At the LDA level, wz-AlN:Ca,Hf with 16.7% Ca and 16.7% Hf as percentages of all cation sites ((0001) thin film under +1% biaxial strain, one quasirandom Al32Ca8Hf8N48 supercell, monodomain state) (remark: not checked against measurements) shows a stiffness tensor element c11 of 265 GPa, a stiffness tensor element c12 of 133 GPa, a stiffness tensor element c13 of 120 GPa, a stiffness tensor element c33 of 192 GPa and a stiffness tensor element c44 of 87 GPa.